* Ca2Mg3Pd (R-3m): SevenNet-l3i5 (machine-learned potential) elastic constant C44 16.10 GPa, Poisson's ratio (Hill average) 0.326, longitudinal speed of sound in a polycrystal 4.409 km/s, transverse speed of sound in a polycrystal 2.239 km/s, elastic Debye temperature 257.0 K
* Y2ZrP3 (I4/mmm): PET-OMAD-S (machine-learned potential) elastic constant C44 39.16 GPa, Poisson's ratio (Hill average) 0.237, longitudinal speed of sound in a polycrystal 6.008 km/s, transverse speed of sound in a polycrystal 3.526 km/s, elastic Debye temperature 426.0 K
* MgScPt (I4mm): PET-OMat-S (machine-learned potential) elastic constant C44 44.45 GPa, Poisson's ratio (Hill average) 0.303, longitudinal speed of sound in a polycrystal 4.020 km/s, transverse speed of sound in a polycrystal 2.137 km/s, elastic Debye temperature 266.7 K
* Be2Cd2HgSe5 (R3m): PET-OMat-S+D3(BJ) (machine-learned potential) elastic constant C44 14.64 GPa, Poisson's ratio (Hill average) 0.350, longitudinal speed of sound in a polycrystal 3.686 km/s, transverse speed of sound in a polycrystal 1.772 km/s, elastic Debye temperature 206.4 K
* CoAg2SnTe4 (I-42m): SevenNet-l3i5 (machine-learned potential) (remark: not the ground state) elastic constant C44 12.17 GPa, Poisson's ratio (Hill average) 0.413, longitudinal speed of sound in a polycrystal 2.907 km/s, transverse speed of sound in a polycrystal 1.121 km/s, elastic Debye temperature 120.0 K
* LaPt2AgSi2 (P-3m1): MACE-MPA-0 (machine-learned potential) elastic constant C44 45.73 GPa, Poisson's ratio (Hill average) 0.341, longitudinal speed of sound in a polycrystal 4.131 km/s, transverse speed of sound in a polycrystal 2.032 km/s, elastic Debye temperature 255.2 K
* ScZrV2As2 (I4mm): PET-OMAD-S (machine-learned potential) elastic constant C44 81.18 GPa, Poisson's ratio (Hill average) 0.305, longitudinal speed of sound in a polycrystal 5.803 km/s, transverse speed of sound in a polycrystal 3.072 km/s, elastic Debye temperature 405.0 K
* CuIn2AsTe2 (I-4m2): vdW-DF2 elastic constant C44 22.06 GPa, Poisson's ratio (Hill average) 0.293, longitudinal speed of sound in a polycrystal 3.295 km/s, transverse speed of sound in a polycrystal 1.784 km/s, elastic Debye temperature 183.2 K